DFT results

Compound & Space group & Theory & Remark & ΔH$_{mix}$ relative to K$_2$MnCl$_6$ (Fm$\bar{3}$m) and K$_2$MnI$_6$ (Fm$\bar{3}$m) [meV/atom] \\
\hline
Cl$_4$I$_2$K$_2$Mn & I4/mmm & N12 & doubtful: the cell and its end members may not have kept one structure & 12.44 \\
Cl$_3$I$_3$K$_2$Mn & Fmm2 & PBEsol & doubtful: the cell and its end members may not have kept one structure & 15.76 \\